DFT results

We ran r2SCAN on Sᵢ diffusion in rhombohedral perovskite lanthanum aluminium oxide (path: the lowest for long-range travel along one line, charge +2) (remark: rough, as the host's stress is far from linear; a rival form or path lies close; an unconfirmed saddle; not checked against measurements) and found that its activation volume for migration (positive when the barrier increases with pressure) is 4.3 Å^3, its ∂E_m/∂ε_biax in the (001) plane, tensile strain positive is -147 meV/%, its min. dE_m/dε over orientations (uniaxial stress ∥ [100], tensile ε > 0) is -102 meV/% and its max. dE_m/dε over orientations (uniaxial stress ∥ [100], tensile ε > 0) is 21 meV/%. We ran HSE06 on Moᵢ diffusion in disilicon dinitride oxide (#36) (path: the lowest for long-range travel along one line, charge +2) (remark: a rival form or path lies close; not checked against measurements) and found that its activation volume for migration (positive when the barrier increases with pressure) is -0.4 Å^3. We ran DD-r2SCAN on As migration by the vacancy mechanism in zinc-blende InP (F-43m) (path: the lowest for long-range travel, on P's site, paired with a vacancy of P, charge -1) (remark: a rival form or path lies close; the same calculation in r2SCAN missed its lab check) and found that its activation volume for migration (positive when the barrier increases with pressure) is 7.1 Å^3, its strain derivative of the migration barrier for biaxial strain in the (001) plane (tensile positive), minimum over orientations is -128 meV/%, its biaxial strain sensitivity of the activation energy for migration, (001) plane, tension positive, signed maximum over orientations is 120 meV/%, its min. dE_m/dε over orientations (uniaxial stress ∥ [110], tensile ε > 0) is -103 meV/% and its max. dE_m/dε over orientations (uniaxial stress ∥ [110], tensile ε > 0) is 98 meV/%. When Sᵢ diffusion in tetragonal germanium(IV) oxide (path: the lowest for long-range travel along one line, charge 0) is calculated with r2SCAN (remark: a rival form or path lies close; not checked against measurements), the activation volume for migration (positive when the barrier increases with pressure) is -1.9 Å^3, the ∂E_m/∂ε_biax in the (001) plane, tensile strain positive is 137 meV/% and the dE_m/dε (uniaxial stress ∥ [100], tensile ε > 0) is 36 meV/%. When interstitial vanadium diffusion in ZB gallium monoarsenide (path: the lowest for long-range travel, charge +2) is calculated with r2SCAN (remark: this method missed its lab check), the activation volume for migration (positive when the barrier increases with pressure) is 10.4 Å^3, the strain derivative of the migration barrier for biaxial strain in the (001) plane (tensile positive), minimum over orientations is -56 meV/%, the biaxial strain sensitivity of the activation energy for migration, (001) plane, tension positive, signed maximum over orientations is -49 meV/%, the min. dE_m/dε over orientations (uniaxial stress ∥ [110], tensile ε > 0) is -42 meV/% and the max. dE_m/dε over orientations (uniaxial stress ∥ [110], tensile ε > 0) is -5 meV/%.